Simulation summary

GeSb [C2/m]
functional: r2SCAN+rVV10
rms vibrational amplitude of germanium along a single axis at T = 298 K: 0.114 angstrom
rms vibrational amplitude of antimony along a single axis at T = 298 K: 0.115 angstrom

cubic zinc thioindate [Fd3̄m, no. 227]
functional: r2SCAN
average frequency weighted by the Zn partial VDOS: 133 cm-1
average frequency weighted by the In partial VDOS: 120 cm-1
average frequency weighted by the S partial VDOS: 249 cm-1

EuYSi4N7 [P63mc]
functional: r2SCAN
enthalpy of formation: -1.5 eV/atom

cubic sodium tetraselenophosphate, mobile electrons
functional: r2SCAN + SOC
maximum power factor per unit relaxation time (PF/τ) at 300 K: 3.0 ×10¹⁰ W/(m K² s)
maximum power factor per unit relaxation time (PF/τ) at 600 K: 8.2 ×10¹⁰ W/(m K² s)
maximum power factor per unit relaxation time (PF/τ) at 900 K: 14 ×10¹⁰ W/(m K² s)

disodium tin hexahydroxide [R3̄, no. 148]
functional: r2SCAN+rVV10
remark: has imaginary modes; without LO-TO splitting
highest phonon wavenumber at q = 0 (without LO–TO splitting): 3752 cm-1

Ba₄TiSb₄ [P4₂/nmc, no. 137]
functional: r2SCAN+rVV10
remark: without LO-TO splitting
highest phonon wavenumber at q = 0 (without LO–TO splitting): 262 cm-1

Ba₂Fe(BO₃)₂ [P1̄, no. 2], absolute temperature 600 K
functional: r2SCAN+U
κph ∥ a: 1.6 W m⁻¹ K⁻¹
phonon thermal conductivity along b: 1.4 W m⁻¹ K⁻¹
lattice thermal conductivity κl in the c direction: 1.0 W m⁻¹ K⁻¹

NdY₃S₆ [P2₁/m, no. 11]
functional: r2SCAN
constant-volume specific heat (Cv, 298 K): 0.381 J/(g K)

Y3VO5(OH)3 [P21/m]
functional: r2SCAN+U
vibrational Helmholtz energy A_vib at 50 K: 114 meV per atom
vibrational Helmholtz energy A_vib at 100 K: 113 meV per atom
vibrational Helmholtz energy A_vib at 200 K: 106 meV per atom
vibrational Helmholtz energy A_vib at 298 K: 92 meV per atom
vibrational Helmholtz energy A_vib at 600 K: 18 meV per atom
vibrational Helmholtz energy A_vib at 1000 K: -131 meV per atom

BaLa₂MnSe₅ [I4/mcm, no. 140], absolute temperature 300 K
functional: r2SCAN+rVV10
force from third-order IFCs as % of that from second-order IFCs at classical thermal displacements: 19
4ph percentage of the scattering rate of heat-carrying modes: 14
percent of lattice heat conduction due to interband phonon tunneling: 19

FeGa2Se4 [I-4]
functional: r2SCAN
enthalpy of formation: -0.6 eV/atom

Hg₂CdSe₂S [Cmc2₁, no. 36]
functional: r2SCAN + SOC
remark: The undoped crystal's own electrons and holes change the coefficient by 10 μV/K or more up to 10¹⁹ per cm³ at 300 K, up to 10¹⁹ at 600 K and up to 10²⁰ at 900 K, and the second set's often at heavier doping and lower temperature too. Those values, of which some even have their sign reversed, hang on the gap, and on giving electrons and holes the same relaxation time. r2SCAN usually makes a gap too narrow. HSE06 gives these bands a gap of 0.54 eV
ratio of a-axis electrical conductivity to relaxation time at 300 K without doping: 0.20 ×10¹⁸ per Ω m s
ratio of a-axis electrical conductivity to relaxation time at 600 K without doping: 0.89 ×10¹⁸ per Ω m s
ratio of a-axis electrical conductivity to relaxation time at 900 K without doping: 1.9 ×10¹⁸ per Ω m s
intrinsic electrical conductivity in the b direction divided by the relaxation time at 300 K: 0.19 ×10¹⁸ per Ω m s
intrinsic electrical conductivity in the b direction divided by the relaxation time at 600 K: 0.84 ×10¹⁸ per Ω m s
intrinsic electrical conductivity in the b direction divided by the relaxation time at 900 K: 1.8 ×10¹⁸ per Ω m s

Cr₂(PO₄)₃ [R3̄c, no. 167]
functional: r2SCAN+U
vibrational Helmholtz energy A_vib at 50 K: 88 meV per atom
vibrational Helmholtz energy A_vib at 100 K: 87 meV per atom
vibrational Helmholtz energy A_vib at 200 K: 79 meV per atom
vibrational Helmholtz energy A_vib at 298 K: 65 meV per atom
vibrational Helmholtz energy A_vib at 600 K: -9 meV per atom
vibrational Helmholtz energy A_vib at 1000 K: -159 meV per atom

Ti₂CN [P4/mmm, no. 123], N 1s XPS peak
functional: HSE06
binding energy relative to the Fermi level: 396.75 eV

Zn₂AlCr₃Se₈ [R3̄m, no. 166], absolute temperature 300 K
functional: r2SCAN
median mean free path of heat carriers: 110 nm
median vg of heat-carrying phonons: 2.6 km/s
κ-weighted median phonon relaxation time: 34 ps

Nb5B6 [Cmmm]
functional: r2SCAN
ρ (I ∥ a) at 300 K: 11 μΩ·cm
b-axis resistivity at 300 K: 12 μΩ·cm
electrical resistivity along the c axis at 300 K: 14 μΩ·cm

Ag₂Cu₂TeO₆ [C2/m, no. 12], absolute temperature 600 K
functional: r2SCAN
lattice thermal conductivity κL: 2.8 W m⁻¹ K⁻¹
lattice contribution to thermal conductivity in the isotopically pure limit: 2.8 W m⁻¹ K⁻¹
lattice thermal conductivity at a grain size of 100 nm: 2.4 W m⁻¹ K⁻¹
lattice thermal diffusivity: 1.0 mm²/s
volumetric heat capacity at constant volume: 2.83 MJ/(m³ K)
heat-capacity-weighted phonon–phonon linewidth in per cent of frequency: 7.6

Co₃B₇O₁₃I [R3c, no. 161]
functional: r2SCAN+U
remark: without LO-TO splitting
highest phonon wavenumber at q = 0 (without LO–TO splitting): 1359 cm-1

ilmenite-type manganese metatitanate
functional: r2SCAN+U
average linear TEC at T = 100 K: 3.4 10⁻⁶/K
average linear TEC at T = 200 K: 6.9 10⁻⁶/K
average linear TEC at T = 300 K: 8.5 10⁻⁶/K
average linear TEC at T = 400 K: 9.3 10⁻⁶/K
average linear TEC at T = 500 K: 9.7 10⁻⁶/K
average linear TEC at T = 700 K: 10.1 10⁻⁶/K

L12 MnNi3 [Pm-3m]
functional: PBEsol
plasma frequency of the majority-spin carriers: 4.4 eV
density of states at the Fermi energy in the majority spin channel: 0.51 per eV per atom
electron-phonon coupling strength in the majority-spin channel: 0.14
majority-spin transport electron-phonon coupling constant: 0.14
plasma frequency of the minority-spin carriers: 2.8 eV
minority-spin DOS at EF: 0.45 per eV per atom

PtSeS [P3m1, no. 156], mobile electrons
functional: HSE06 + SOC
Seebeck coefficient at 600 K and a carrier concentration of 1e+18 cm⁻³: -598 μV K⁻¹
Seebeck coefficient at 600 K and a carrier concentration of 1e+19 cm⁻³: -465 μV K⁻¹
Seebeck coefficient at 600 K and a carrier concentration of 1e+20 cm⁻³: -279 μV K⁻¹
Seebeck coefficient at 600 K and a carrier concentration of 1e+21 cm⁻³: -136 μV K⁻¹

orthorhombic Dy₂TiO₅, absolute temperature 600 K
functional: r2SCAN
κph ∥ a: 3.0 W m⁻¹ K⁻¹
phonon thermal conductivity along b: 5.3 W m⁻¹ K⁻¹
lattice thermal conductivity κl in the c direction: 3.4 W m⁻¹ K⁻¹

ZnGeO3 [C2/c], at 300 K
functional: r2SCAN
median group velocity vg of the heat carriers in the most thermally resistive direction: 1.8 km/s
median lifetime of heat-carrying phonons along the direction of lowest thermal conductivity: 5.3 ps

In2O3 [Pbcn], at 600 K
functional: r2SCAN
intragranular κ_lat along the a axis (grain size 100 nm): 3.9 W m⁻¹ K⁻¹
b-axis lattice thermal conductivity of a single 100 nm grain: 3.9 W m⁻¹ K⁻¹
κL along c in a single 100 nm grain: 3.8 W m⁻¹ K⁻¹